{"compound": "Ca3Pd20Si6", "space_group": "Fm-3m", "method": "r2SCAN", "electrons per atom (filled shells, Pd 4d)": 9.4, "band centre from the Fermi level (filled shells, Pd 4d) [eV]": -3.12, "electrons per atom (filled shells, Si 3p)": 2.8, "band centre from the Fermi level (filled shells, Si 3p) [eV]": -4.36}
{"compound": "AgBi4F13", "space_group": "I-4", "method": "r2SCAN shifted to the HSE06 gap", "onset of direct absorption at 1 per μm [eV]": 5.74, "theoretical onset above band gap [eV]": 0.08, "onset of direct absorption at 10 per μm [eV]": 6.66, "direct absorption at 589 nm [per μm]": 0.00, "efficiency of an ideal solar cell 0.5 μm thick by direct absorption [%]": 0.0}
{"compound": "Cm2SiAt2", "space_group": "P-3m1", "method": "r2SCAN+rVV10", "colour CIELAB (L*)": 57, "colour CIELAB (a*)": -3, "colour CIELAB (b*)": 2, "colour CIELAB (C*)": 4}
{"compound": "NiV2O6", "space_group": "Amm2", "method": "r2SCAN+U", "mean spins with what they induce (Ni) [μB]": 2}
{"compound": "Cd3Al2Si3O12 garnet", "method": "r2SCAN", "mean Bader charge (Cd) [e]": 1.39, "mean Bader charge (Al) [e]": 2.61, "mean Bader charge (Si) [e]": 3.31, "mean Bader charge (O) [e]": -1.61}
{"compound": "PrBS3", "space_group": "Pna21", "method": "r2SCAN", "mean electron mass [m_e]": 2.80}
{"compound": "Zr6TiZn5", "space_group": "Cmmm", "method": "r2SCAN", "plasma frequency [eV]": 1.84, "rms Fermi velocity [×10⁵ m/s]": 2.05, "resistivity times mean free path [×10⁻¹⁶ Ω m²]": 32.1, "lowest plasma frequency [eV]": 1.72, "highest plasma frequency [eV]": 1.95, "resistivity times mean free path along best axis [×10⁻¹⁶ Ω m²]": 29.2}
{"compound": "Sr2CuFeO3S", "space_group": "P4/nmm", "method": "HSE06", "electron mass in the lightest direction [m_e]": 14, "electron density of states mass [m_e]": 13, "effective density of conduction states at 300 K [per cm³]": 1.2e+21, "hole mass [m_e]": 1.3, "hole mass in the lightest direction [m_e]": 0.87, "hole density of states mass [m_e]": 3.3}